[hybrid DFT (HSE06)] Ti3InO in Cmcm, orthorhombic, neutral Ti-site vacancy (14-fold site), 30-atom supercell, elemental reference states (remark: doubtful: it includes the strain energy of another functional's geometry): E_f = 1.86 eV
[DFT (PBEsol)] Al3BN2P2 in P-4m2, tetragonal, neutral N-site vacancy, 64-atom supercell, elemental reference states: E_f = 4.94 eV
[hybrid DFT (HSE06)] Mg4Pb4S7Se in C2/m, neutral Mg vacancy (next to 5 S and 1 Se), 32-atom cell, from the pure elements (remark: doubtful: it includes the strain energy of another functional's geometry): E_f = 4.66 eV
[DFT (r2SCAN)] Ti5Al2C2N in R-3m, rhombohedral, neutral N-site vacancy, 40-atom supercell, elemental reference states: E_f = 4.95 eV
[SevenNet-0 (machine-learned potential)] BaIr4Ge6 in I-42m, tetragonal, neutral Ge-site vacancy (site 2 of 2), 33-atom supercell, elemental reference states: E_f = 0.65 eV
[optB86b-vdW] Nb2CuC MAX phase, neutral Cu-site vacancy, 32-atom supercell, elemental reference states (remark: doubtful: it includes the strain energy of another functional's geometry): E_f = 1.36 eV
[DFT (LDA)] NaY2AgSe4 in P2/m, neutral Ag-on-Se antisite (next to 1 Ag, 2 Na and 3 Y), 32-atom cell, from the pure elements (remark: doubtful: it includes the strain energy of another functional's geometry): E_f = 4.08 eV
[PET-MAD-S 1.6 (machine-learned potential)] Sr2PtI in P2_1/m, monoclinic, neutral Sr-site vacancy (7-fold site), 32-atom supercell, elemental reference states: E_f = 1.62 eV